DFT results

At the DFT-HSE06 level, a defect pair of Si substituting for Hf and Si substituting for Hf in m-HfO₂ (charge -1, spin 1/2, about C1 symmetry, nucleus: O with 3 Hf at 2.11 to 2.21 Å, 2.59 Å from the atom with the most spin) (remark: this charge is never the stable one) shows a N_p↑ − N_p↓ in the atom's PAW sphere of 0.032 electrons.

According to DFT-HSE06, Hf on Si's site next to interstitial Na in α-quartz SiO2 in P3221 (charge 0, spin 1/2, about C1 symmetry, nucleus: O with 2 Si at 1.61 Å, 3.35 Å from the atom with the most spin) (remark: this charge is never the stable one) has a N_p↑ − N_p↓ in the atom's PAW sphere of 0.005 electrons.